Calculated properties

thermal ALD of Rh on Rh(111) from Rh(MeCp)(chd), then NH3, doses: 10 Pa for 2 s then 100 Pa for 10 s, with 5 s purges, chd: 1,3-cyclohexadiene by a mean-field microkinetic model on rev-vdW-DF2 (worse than guessing on published processes) (remark: this model missed its lab check; the model has no sink for the precursor's carbon, so any that stays limits growth; no growth of Rh, with solid C favoured; that may be false, as this functional puts deposition too far uphill) => net Rh growth per cycle at 100 °C 0.00 atoms/nm², net Rh growth per cycle at 200 °C 0.00 atoms/nm², net Rh growth per cycle at 300 °C 0.00 atoms/nm²